Simulation summary

Au₆PdIn (space group I4/mmm, No. 139) / r²SCAN / ρ_calc: 16.63 g/cm3 / mean nearest-neighbour (NN) spacing: 2.870 angstrom / lattice parameter a: 4.057 angstrom / length of lattice vector c: 17.02 angstrom / ⟨d⟩ from the In site to its 12 NNs: 2.906 angstrom
Al₂Ga₄N₄SbP (space group Cm, No. 8) / r²SCAN / ρ_calc: 5.122 g/cm3 / mean nearest-neighbour (NN) spacing: 2.022 angstrom / lattice parameter a: 5.994 angstrom / lattice parameter b: 10.38 angstrom / length of lattice vector c: 5.988 angstrom / angle β between the conventional lattice vectors a and c: 109.4 deg
Zr₂BiNaO₆ (space group R3, No. 146) / HSE / ρ_calc: 6.214 g/cm3 / mean nearest-neighbour (NN) spacing: 2.111 angstrom / lattice parameter a: 5.725 angstrom / ⟨d⟩ from the Zr site to its 6 NNs: 2.107 angstrom
CdCu₂GeS₃Se (space group Cm, No. 8) / HSE / ρ_calc: 4.844 g/cm3 / mean nearest-neighbour (NN) spacing: 2.316 angstrom / lattice parameter a: 7.913 angstrom / lattice parameter b: 7.884 angstrom / length of lattice vector c: 6.629 angstrom / angle β between the conventional lattice vectors a and c: 126.1 deg
AgCuY (space group Cmcm, No. 63) / r²SCAN / ρ_calc: 7.336 g/cm3 / mean nearest-neighbour (NN) spacing: 2.793 angstrom / lattice parameter a: 4.289 angstrom / lattice parameter b: 9.768 angstrom / length of lattice vector c: 5.626 angstrom / ⟨d⟩ from the Cu site to its 9 NNs: 2.850 angstrom
AgRb₃I₂ (space group Immm, No. 71) / HSE / ρ_calc: 3.302 g/cm3 / mean nearest-neighbour (NN) spacing: 3.719 angstrom / lattice parameter a: 5.256 angstrom / lattice parameter b: 7.454 angstrom / length of lattice vector c: 15.87 angstrom / ⟨d⟩ from the Ag site to its 6 NNs: 3.739 angstrom
MgAs₂ (space group P2₁/m, No. 11) / r²SCAN / ρ_calc: 4.400 g/cm3 / mean nearest-neighbour (NN) spacing: 2.577 angstrom / lattice parameter a: 4.282 angstrom / lattice parameter b: 3.829 angstrom / length of lattice vector c: 8.180 angstrom / angle β between the conventional lattice vectors a and c: 101.5 deg
NaK₃O₂ (space group P4̄m2, No. 115) / HSE / ρ_calc: 2.362 g/cm3 / mean nearest-neighbour (NN) spacing: 2.686 angstrom / lattice parameter a: 4.410 angstrom / length of lattice vector c: 6.229 angstrom / ⟨d⟩ from the O site to its 8 NNs: 2.700 angstrom
Ti2Si2TeSe (space group P4mm) / GGA-PBEsol / ρ_calc: 5.739 g/cm3 / mean nearest-neighbour (NN) spacing: 2.603 angstrom / lattice parameter a: 3.492 angstrom / length of lattice vector c: 8.508 angstrom / ⟨d⟩ from the Ti site to its 8 NNs: 2.675 angstrom
TiGaN2 (space group P4/mmm) / r²SCAN / ρ_calc: 6.228 g/cm3 / mean nearest-neighbour (NN) spacing: 2.105 angstrom / mean Ga–neighbor distance (6 nearest neighbors): 2.133 angstrom / mean Ti–neighbor distance (6 nearest neighbors): 2.133 angstrom
SnHf₂ (space group I4/mcm, No. 140) / r²SCAN / ρ_calc: 11.93 g/cm3 / mean nearest-neighbour (NN) spacing: 2.874 angstrom / lattice parameter a: 6.879 angstrom / length of lattice vector c: 5.599 angstrom / ⟨d⟩ from the Sn site to its 10 NNs: 2.937 angstrom
BaN₆ (space group Fddd, No. 70) / HSE / ρ_calc: 2.983 g/cm3 / mean nearest-neighbour (NN) spacing: 1.409 angstrom / lattice parameter a: 6.357 angstrom / lattice parameter b: 12.13 angstrom / length of lattice vector c: 12.79 angstrom / ⟨d⟩ from the Ba site to its 8 NNs: 2.879 angstrom; vs observed: BaN6 (P21/m): density 3.22 g/cm³